DFT (PBEsol) run on HfW₂N₃ [R32] finished: intrinsic resistivity at 300 K = 36 μΩ·cm
DFT (PBEsol) run on NiAs-type TiAs [P63/mmc], at 8 GPa finished: intrinsic resistivity at 300 K = 36 μΩ·cm
DFT (PBEsol) run on Hf₂Ti₂CN₃ [Pmmm], keeping the Hf₂Zr₂CN₃ lattice finished: intrinsic resistivity at 300 K = 28 μΩ·cm
DFT (PBEsol) run on MgPtPdSn [F4̄3m] finished: intrinsic resistivity at 300 K = 17 μΩ·cm
DFT (PBEsol) run on Hf5In [P-62m] finished: intrinsic resistivity at 300 K = 86 μΩ·cm
r2SCAN meta-GGA run on SrMgZnSi₂ [I4̄m2] finished: intrinsic resistivity at 300 K = 43 μΩ·cm
r2SCAN meta-GGA run on NbW₃Ti₂C₃ [P3m1], keeping the NbW₃Mo₂C₃ lattice finished: intrinsic resistivity at 300 K = 31 μΩ·cm
r2SCAN meta-GGA run on ScNb₂Mo [Immm] finished: intrinsic resistivity at 300 K = 45 μΩ·cm
DFT (PBEsol) run on Sr₂IrGe [R3m] finished: intrinsic resistivity at 300 K = 33 μΩ·cm
DFT (PBEsol) run on Mg₂TaIn [P4/mmm], keeping the Mg₂HfIn lattice finished: intrinsic resistivity at 300 K = 16 μΩ·cm
r2SCAN meta-GGA run on PtPd5 [P-6m2] finished: intrinsic resistivity at 300 K = 20 μΩ·cm
DFT (PBEsol) run on Ta₂NbGe₆ [C222] finished: intrinsic resistivity at 300 K = 45 μΩ·cm
r2SCAN meta-GGA run on ZrNbSi₂As₂ [P4mm], keeping the TiNbSi₂As₂ lattice finished: intrinsic resistivity at 300 K = 20 μΩ·cm
r2SCAN meta-GGA run on YZn₂GaAl [Imm2] finished: intrinsic resistivity at 300 K = 13 μΩ·cm
r2SCAN meta-GGA run on ordered Zr₀.₂₅Hf₀.₇₅C [Pmmm], keeping the ZrNb₃C₄ lattice finished: intrinsic resistivity at 300 K = 11 μΩ·cm
r2SCAN meta-GGA run on RbCd₅ [P6/mmm], keeping the RbAu₅ lattice finished: intrinsic resistivity at 300 K = 22 μΩ·cm